Simulation summary

LiCr3Co2O8 (space group R3m)
functional: PBE+U
magnetic moment: 0.36 μB/atom

CsHgVF6 (space group Imma)
functional: r2SCAN
magnetic moment: 0.00 μB/atom

VFe6Co5 (space group Cmmm), +6.75% shear strain between [100] and [010]
functional: optB88-vdW
remark: doubtful
magnetic moment: 1.86 μB/atom

hcp Tm (space group P63/mmc), +3% biaxial strain in the (0001) plane, other dimensions held
functional: LDA
magnetic moment: 1.11 μB/atom
experimental value: unstrained Tm (P63/mmc): saturation moment per atom = 7.14 μB (extrapolated to 0 K)